DFT results

Within r2SCAN, TiS (P63/mmc) (at 3 GPa) is found to have a cell length a of 3.241 Å, a cell parameter along the c axis of 6.390 Å, a density of 4.566 g/cc, an average nearest-neighbour interatomic distance of 2.460 Å and a mean distance between the sulfur site and the 6 closest atoms of 2.460 Å. In experiments on TiS (NiAs type, P63/mmc) at ambient pressure, a = 3.3, c = 6.44 Å (low-temperature form). In experiments on TiS (P63/mmc) at ambient pressure, the density is 4.46 g/cm³.
rubidium potassium phosphide (RbKP<sub>6</sub>) (P4/mcc) was studied in B3LYP (remark: doubtful: it includes the strain energy of another functional's geometry), where its relative energy E<sub>rel</sub> (reference: I422 ordering) equals -1.286 meV atom⁻¹.
Within WC, Y<sub>3</sub>O<sub>4</sub>Br (P4/mmm) is found to have an electron band mass of 0.40 m_0.
Within r2SCAN+rVV10, Re<sub>3</sub>WTe<sub>2</sub>S<sub>2</sub>Se<sub>4</sub> (Pm) is found to have a formation energy of -0.24 eV per atom.
Within vdW-DF3-opt2, Au2TaSe (R-3m) is found to have a cell volume per atom of 20.4 Å3/atom.
Li<sub>3</sub>AsSSe<sub>3</sub> (Cm) was studied in HSE06, where its computed direct gap E<sub>g</sub>,dir equals 2.529 eV.
Within PET-OMat-S (machine-learned potential), BaAuZn2Ga (I4mm) is found to have a frequency of the lowest Γ-point optical mode (negative values denote imaginary frequencies) of 58.47 1/cm.
BiSbSeTe2 (C2) was studied in B3LYP, where its computed direct gap E<sub>g</sub>,dir equals 1.453 eV.
Within PBEsol, the Ca-Al-Ga compound Ca<sub>2</sub>Al<sub>3</sub>Ga<sub>5</sub> (P2) is found to have a formation energy of -0.32 eV per atom.
potassium cadmium magnesium arsenide (KCd<sub>2</sub>Mg<sub>2</sub>As<sub>3</sub>) (R-3m) was studied in MACE-MPA-0 (machine-learned potential), where its elastic stiffness c44 equals 15.19 GPa, its isotropic Poisson ratio (VRH) equals 0.300, its v<sub>L</sub> (polycrystal) equals 3.552 km s⁻¹, its transverse sound velocity v<sub>t</sub> of the polycrystalline aggregate equals 1.899 km s⁻¹ and its elastic-constant Debye temperature T<sub>D</sub> equals 211.4 K.
tantalum palladium sulfide (Ta<sub>2</sub>PdS<sub>6</sub>) (C2/m) (+1% biaxial strain in the (100) plane) was studied in rVV10, where its near-Fermi-level density of states (DOS, window half-width ≈ 0.2 eV) equals 0.106 states/eV per atom, its E(ε) − E(0) equals 1.345 meV atom⁻¹ and its average in-plane stress (tensile positive) equals 1.152 GPa.
magnesium vanadium oxide (Mg<sub>2</sub>V<sub>3</sub>O<sub>8</sub>) (C2/m) (+3% biaxial strain in the (001) plane, other dimensions held) was studied in PBEsol, where its magnetic moment equals 0.08 Bohr magnetons per atom.
Within r2SCAN, stannic sulfide (SnS<sub>2</sub>) (Fd-3m) (+1.2% shear strain between [001] and [110]) is found to have an E(ε) − E(0) of 0.409 meV atom⁻¹ and a τ<sub>shear</sub> of 0.465 GPa.
Within LAK, the Mg-Co-Au compound Mg<sub>3</sub>CoAu<sub>2</sub> (P4/mmm) is found to have a computed band gap of 0.00 eV.
the Ru-Cu-Ag compound RuCu<sub>4</sub>Ag<sub>4</sub> (I4/mmm) was studied in PET-OMat-S (machine-learned potential), where its G<sub>VRH</sub> equals 35.19 GPa, its Hill-averaged Young's modulus equals 96.37 GPa, its elastic stiffness c11 equals 184.5 GPa, its elastic stiffness c12 equals 77.75 GPa, its elastic stiffness c13 equals 105.3 GPa and its elastic stiffness c33 equals 159.1 GPa.
Within SOGGA11, Nb2WS2Se4 (P3m1) is found to have a near-Fermi-level density of states (DOS, window half-width ≈ 0.2 eV) of 0.579 states/eV per atom.
Within rev-vdW-DF2, AsS<sub>2</sub> (C2/m) is found to have a cell volume per atom of 20.6 Å3/atom.
Within r2SCANh, weberite-type Gd<sub>3</sub>NbO<sub>7</sub> (C222<sub>1</sub>) is found to have a computed band gap of 3.89 eV.
titanium(III) phosphide (TiP) (Fm-3m) was studied in WC+SOC, where its computed band gap equals 0.00 eV.
Within PBEsol, the La-Pd-Ag compound LaPd<sub>4</sub>Ag (F-43m) is found to have a near-Fermi-level density of states (DOS, window half-width ≈ 0.2 eV) of 0.772 states/eV per atom, a G<sub>VRH</sub> of 48.74 GPa, a Hill-averaged Young's modulus of 130.8 GPa, an elastic stiffness c11 of 191.4 GPa, an elastic stiffness c12 of 111.8 GPa and an elastic stiffness c44 of 55.78 GPa.
Sr2OTe (P4/nmm) (at 2 GPa) was studied in PBEsol, where its directionally averaged hole effective mass (harmonic mean) equals 0.594 m_0 and its median energy of optical excitations equals 5.425 eV.
Within r2SCAN+D3(BJ), niobium tungsten hafnium oxide (Nb<sub>2</sub>WHfO<sub>8</sub>) (Cmmm) is found to have a formation energy of -2.75 eV per atom.
yttrium cobalt arsenide (YCo<sub>2</sub>As<sub>2</sub>) (I4/mmm) was studied in HSE06, where its computed band gap equals 0.00 eV.
Cu4ZnCdGe2S2Se6 (Cm) (at 1.5 GPa) was studied in r2SCAN, where its cell volume per atom equals 21.1 Å3/atom.
Within SCAN+rVV10, silver aluminum titanium selenide (AgAlTiSe<sub>4</sub>) (I-4) (on the lattice of AgAlSnSe4) is found to have a computed band gap of 1.31 eV.
SnIrSSe<sub>3</sub> (Pm) was studied in optB86b-vdW, where its near-Fermi-level density of states (DOS, window half-width ≈ 0.2 eV) equals 0.441 states/eV per atom.
MgSiS3 (C2/c) was studied in r2SCAN, where its formation energy equals -1.08 eV per atom.
cadmium tin selenide (Cd<sub>4</sub>SnSe<sub>5</sub>) (I4/mmm) was studied in PET-OMat-S (machine-learned potential), where its cell volume per atom equals 24.5 Å3/atom.
niobium gallium carbide (Nb<sub>4</sub>GaC<sub>3</sub>) (P6<sub>3</sub>/mmc) was studied in PET-MAD-S 1.6 (machine-learned potential), where its formation energy equals -0.68 eV per atom.
MgZn<sub>4</sub>S<sub>3</sub>Se<sub>2</sub> (Imm2) was studied in r2SCAN, where its electron band mass equals 0.18 m_0.
Within PBEsol, the Ru-Ni-Ga compound RuNi<sub>2</sub>Ga (P4/mmm) (on the lattice of FeNi2Ga) (remark: doubtful) is found to have a magnetic moment of 0.00 Bohr magnetons per atom.
Within AK13, Nb2O5 (P-1) (at 8 GPa) is found to have a computed band gap of 2.67 eV. In experiments on Nb2O5 (amorphous) at ambient pressure, the band gap is 3.4 eV.